Computed values

Task: estimate the PBEsol on HSE06 geometries result for an O vacancy with added N (charge -1; 5.3 Å into the amorphous Al2O3 from the interface; nearest its centre are N at 0.0 Å, Al at 1.8 Å and Al at 1.8 Å) in a stack of Al₂O₃ on InGaZn₄O₇ (both amorphous) (remark: atoms' shifts narrowly missed their lab check; one small model of the interface).
Answer: defect-induced Al 2p XPS binding energy shift in the initial-state approximation for the one atom of the lower-valued of 2 types located 1.8 Å from the center of the defect -1.10 eV, initial-state Al 2p core-electron binding energy shift (ΔCEBE) induced by the defect on one atom lying 1.8 Å from its centre, the higher in value of 2 classes at that radius -0.88 eV, change in initial-state Al 2p binding energy caused by the defect at one atom 1.9 Å from its centre -0.88 eV, change in initial-state Al 2p binding energy caused by the defect at one atom 2.1 Å from its centre -0.40 eV, change in initial-state O 1s binding energy caused by the defect at one atom 2.5 Å from its centre -1.05 eV and change in initial-state O 1s binding energy caused by the defect at one atom 2.6 Å from its centre -0.80 eV

Task: estimate the PBEsol on rescaled r2SCAN geometries result for an additional Cl atom in a-Ta₅₀C₂₅N₂₅ (in one cell, at the highest saddle of the easiest endless path, with nearby atoms Ta 2.34, Ta 2.35, Ta 2.35, N 2.57, Ta 2.57 Å away, without zero-point energy) (remark: not checked against measurements; for H in metallic glasses such barriers are mostly above the measured ones; a learned potential made the glass).
Answer: per-atom activation energy of the permeation coefficient with Cl₂ gas as the reference state 2.45 eV

Task: estimate the r2SCAN result for a Cu interstitial defect next to Hf-site Sc (Cuᵢ–Sc_{Hf}) in monoclinic hafnium oxide [No. 14] (charge +2, atom: O with 1 Cu at 1.82 Å, 2 Hf at 2.16 to 2.22 Å and 1 Sc at 2.23 Å, 1.8 Å from the defect).
Answer: QTAIM atomic charge of O in the ground state -1.16 e and O Bader charge variation ΔQ with respect to the perfect lattice 0.14 e

Q: What does RPBE//rev-vdW-DF2 give for the reaction AlH3(N(CH3)3)* → AlH2(N(CH3)3)* + H* on Al-terminated θ-CuAl2(001) precovered with 21.9 Cu per nm² (1.46 nm² cell) (remark: the layer has a lower arrangement that the search missed; the surface itself rearranges; counts from the reactant's rearranged layer; the layer is metastable)?
A: The ETS − E(gas-phase reactant) is -1.46 eV and the change in apparent activation energy relative to the clean surface, both measured from the gas phase is -1.07 eV.

Task: estimate the r2SCAN molecular dynamics result for one impact of a neutral 35 eV Ar atom on amorphous SiO2 with 4.1 Si-CH3 per nm² (incident along the normal, on a line that passes 0.98 Å from H 1.2 Å above the top and 1.54 Å from H 1.4 Å above the top, slab at 0 K) (remark: not checked against measurements; the total energy wasn't well conserved; one trajectory, not a mean; a learned potential made the glass).
Answer: outgoing kinetic energy of the scattered argon projectile 1.11 eV and percentage of initial kinetic energy retained by the reflected argon 3.2 %

Q: What does r2SCAN give for F trapped at a vacancy of Zr in ZrC (zirconium carbide) [No. 225] (5 Zr and 2 C around the F atom, C of the host moved out of lattice position)?
A: The minimum F-Zr distance is 2.34 Å, the minimum F-C distance is 2.86 Å, the F offset from the closest perfect-lattice C position (a vacancy) is 0.14 Å and the F displacement from the center of the nearest Zr vacancy is 2.5 Å.

Task: estimate the PBE0-D3(BJ)/SMD//B3LYP-D4 result for Si(OH)F₂–OSiH₃ + H2O (aqueous Si–O cleavage, SiO₂ cluster model) (1 additional explicit water molecule(s), neat water, associative pathway) (remark: this method missed its lab check).
Answer: Δ‡G at 25 °C (greatest increase from the reactants or any preceding local minimum) 66.8 kJ mol⁻¹ and base-10 logarithm of the per-bond Eyring rate (s⁻¹) in neat water at 25 °C 1.1

Task: estimate the LDA on r2SCAN+rVV10 geometries result for a substrate-free ZrO₂ film 6 cation layers thick, cut parallel to the (101) plane of the tetragonal P42/nmc crystal (indexed on a 3.6 × 3.6 × 5.2 Å cell, with 2 H2O taken up on each face, doped with 1 Al for Zr and 1 interstitial H per 45 Å² cell, dopants in the outermost cation layer) (remark: not checked against measurements).
Answer: solution energy E_sol of Al from corundum and H₂O, with release of monoclinic ZrO₂ -0.943 eV per Al